First-principles data

r2SCAN+rVV10 predicts that amorphous Zn66Al34 oxide (remark: a learned potential made the glass; this method failed its lab check; its conductivities tend to be low) has a kAF (T = 300 K) of 0.782 W/(m·K) and a thermal diffusivity α at 300 K of 0.305 mm²/s.

r2SCAN+rVV10 gives non-crystalline niobium tellurium oxide (Nb0.71Te0.29O2.355) (remark: a learned potential made the glass; this method failed its lab check; its conductivities tend to be low) a kAF (T = 300 K) of 0.658 W/(m·K) and a thermal diffusivity α at 300 K of 0.319 mm²/s.

r2SCAN+rVV10 predicts that non-crystalline Se-Si-As (32 at.% Si and 24 at.% As, balance Se) (remark: a learned potential made the glass; this method failed its lab check; its conductivities tend to be low) has a kAF (T = 300 K) of 0.164 W/(m·K) and a thermal diffusivity α at 300 K of 0.129 mm²/s.

r2SCAN+rVV10 gives amorphous (SiO2)0.455(Al2O3)0.198(HfO2)0.347 (remark: a learned potential made the glass; this method failed its lab check; its conductivities tend to be low) a kAF (T = 300 K) of 0.781 W/(m·K) and a thermal diffusivity α at 300 K of 0.358 mm²/s.

r2SCAN+rVV10 gives non-crystalline hafnium lanthanum aluminum oxide (Hf0.76La0.14Al0.1O1.88) (remark: a learned potential made the glass; this method failed its lab check; its conductivities tend to be low) a kAF (T = 300 K) of 0.807 W/(m·K) and a thermal diffusivity α at 300 K of 0.327 mm²/s.

r2SCAN+rVV10 predicts that amorphous Ge39Sb19Te22Se20 (remark: a learned potential made the glass; this method failed its lab check; its conductivities tend to be low) has a kAF (T = 300 K) of 0.170 W/(m·K) and a thermal diffusivity α at 300 K of 0.126 mm²/s.

r2SCAN+rVV10 predicts that non-crystalline zirconium tantalum oxide (Zr0.89Ta0.11O2.055) (remark: a learned potential made the glass; this method failed its lab check; its conductivities tend to be low) has a kAF (T = 300 K) of 1.00 W/(m·K) and a thermal diffusivity α at 300 K of 0.396 mm²/s.

r2SCAN+rVV10 predicts that non-crystalline Se-Ge-In (40 at.% Ge and 14 at.% In, balance Se) (remark: a learned potential made the glass; this method failed its lab check; its conductivities tend to be low) has a kAF (T = 300 K) of 0.219 W/(m·K) and a thermal diffusivity α at 300 K of 0.144 mm²/s.

r2SCAN+rVV10 predicts that non-crystalline Si0.134B0.866:H (33 at.% H, density 1.526 g/cm³) (remark: a learned potential made the glass; this method failed its lab check; its conductivities tend to be low) has a kAF (T = 300 K) of 0.404 W/(m·K) and a thermal diffusivity α at 300 K of 0.221 mm²/s.

r2SCAN+rVV10 gives amorphous Sn52Zn48 oxide (remark: a learned potential made the glass; this method failed its lab check; its conductivities tend to be low) a kAF (T = 300 K) of 0.807 W/(m·K) and a thermal diffusivity α at 300 K of 0.314 mm²/s.

r2SCAN+rVV10 gives non-crystalline C:H (22 at.% H, density 2.661 g/cm³) (remark: a learned potential made the glass; the glass is under strong stress; this method failed its lab check; its conductivities tend to be low) a kAF (T = 300 K) of 1.87 W/(m·K) and a thermal diffusivity α at 300 K of 0.966 mm²/s.

r2SCAN+rVV10 predicts that non-crystalline Se-Sb (21 at.% Sb, balance Se) (remark: a learned potential made the glass; this method failed its lab check; its conductivities tend to be low) has a kAF (T = 300 K) of 0.144 W/(m·K) and a thermal diffusivity α at 300 K of 0.110 mm²/s.

r2SCAN+rVV10 gives non-crystalline AlSiON (20.1 at.% Al, 20.1 at.% Si, 38.9 at.% O and 20.9 at.% N) (remark: a learned potential made the glass; this method failed its lab check; its conductivities tend to be low) a kAF (T = 300 K) of 1.26 W/(m·K) and a thermal diffusivity α at 300 K of 0.583 mm²/s.

r2SCAN+rVV10 predicts that non-crystalline titanium hafnium bismuth oxide (Ti0.81Hf0.11Bi0.08O1.96) (remark: a learned potential made the glass; this method failed its lab check; its conductivities tend to be low) has a kAF (T = 300 K) of 1.03 W/(m·K) and a thermal diffusivity α at 300 K of 0.395 mm²/s.

r2SCAN+rVV10 predicts that non-crystalline silicon aluminum boron oxide (Si0.71Al0.23B0.06O1.855) (remark: a learned potential made the glass; this method failed its lab check; its conductivities tend to be low) has a kAF (T = 300 K) of 0.913 W/(m·K) and a thermal diffusivity α at 300 K of 0.524 mm²/s.

r2SCAN+rVV10 gives non-crystalline SiAlON (35.8 at.% Si, 4.9 at.% Al, 20.2 at.% O and 39.2 at.% N) (remark: a learned potential made the glass; this method failed its lab check; its conductivities tend to be low) a kAF (T = 300 K) of 1.31 W/(m·K) and a thermal diffusivity α at 300 K of 0.632 mm²/s.

r2SCAN+rVV10 gives non-crystalline tantalum gallium titanium oxide (Ta0.38Ga0.37Ti0.25O2.005) (remark: a learned potential made the glass; this method failed its lab check; its conductivities tend to be low) a kAF (T = 300 K) of 0.772 W/(m·K) and a thermal diffusivity α at 300 K of 0.327 mm²/s.

r2SCAN+rVV10 gives non-crystalline ZrYON (32.1 at.% Zr, 4.4 at.% Y, 48.9 at.% O and 14.6 at.% N) (remark: a learned potential made the glass; this method failed its lab check; its conductivities tend to be low) a kAF (T = 300 K) of 1.00 W/(m·K) and a thermal diffusivity α at 300 K of 0.414 mm²/s.

r2SCAN+rVV10 predicts that amorphous Si oxynitride with 69% N (remark: a learned potential made the glass; this method failed its lab check; its conductivities tend to be low) has a kAF (T = 300 K) of 1.23 W/(m·K) and a thermal diffusivity α at 300 K of 0.623 mm²/s.

r2SCAN+rVV10 predicts that non-crystalline aluminum barium zirconium silicon oxide (Al0.39Ba0.25Zr0.2Si0.16O1.555) (remark: a learned potential made the glass; this method failed its lab check; its conductivities tend to be low) has a kAF (T = 300 K) of 0.672 W/(m·K) and a thermal diffusivity α at 300 K of 0.335 mm²/s.

r2SCAN+rVV10 predicts that amorphous Hf83Ti9Zr8 oxide (remark: a learned potential made the glass; this method failed its lab check; its conductivities tend to be low) has a kAF (T = 300 K) of 0.846 W/(m·K) and a thermal diffusivity α at 300 K of 0.333 mm²/s.

r2SCAN+rVV10 gives non-crystalline aluminum yttrium zirconium lanthanum oxide (Al0.62Y0.15Zr0.13La0.1O1.565) (remark: a learned potential made the glass; this method failed its lab check; its conductivities tend to be low) a kAF (T = 300 K) of 0.976 W/(m·K) and a thermal diffusivity α at 300 K of 0.426 mm²/s.

r2SCAN+rVV10 predicts that amorphous Si95Ca5 oxide (remark: a learned potential made the glass; this method failed its lab check; its conductivities tend to be low) has a kAF (T = 300 K) of 0.963 W/(m·K) and a thermal diffusivity α at 300 K of 0.562 mm²/s.

r2SCAN+rVV10 gives amorphous Si36Al32Ti25P7 oxide (remark: a learned potential made the glass; this method failed its lab check; its conductivities tend to be low) a kAF (T = 300 K) of 0.973 W/(m·K) and a thermal diffusivity α at 300 K of 0.471 mm²/s.